Simulation summary

| formula | space group | theory | remark | result |
|---|---|---|---|---|
| copper(I) tetrathiophosphate (Cu3PS4) | P-43m, #215 | DFT (r2SCAN) | - | K0 88 GPa |
| Nb4PdPt8Au2 | Cm | DFT (r2SCAN) | - | ΔHf -0.61 eV/atom |
| NiAlO2(01-12) slab | R-3m, #166 | RPBE | relaxed again to a volume 10% larger than its try's | adsorption energy of atomic oxygen at the GGA-RPBE level 1.56 eV; CO adsorption energy using the revised PBE functional of Hammer, Hansen and Nørskov -0.82 eV; difference in adsorption energy (O minus CO) calculated with the RPBE functional 2.38 eV |
| ZnBe4PoTe4 | R3m | HSE06 with spin-orbit coupling | - | Eg,dir − Eg (HSE06+SOC) 0.71 eV; SOC-induced band gap narrowing (HSE06) 0.85 eV |
| Y2Ru3Ga | R-3m, #166 | DFT (r2SCAN) | the magnetic order is undecided | maximum local magnetic moment 0.85 μ_B; spontaneous magnetization 0.22 T; modulus of the electron spin polarization P(EF) 15 %; min(E_non-FM) − EFM 3 meV per magnetic atom |
| BaSr2Ti2O7 | I4/mmm, #139 | DFT (r2SCAN) | - | ΔHf -3.38 eV/atom |
| La2RuIr5 | P-3m1, #164 | r2SCAN+rVV10 | - | volume per atom 18.2 Å³ per atom |
| Ra4TiO6 | Cmcm | DFT (r2SCAN) | - | ΔHf -2.91 eV/atom |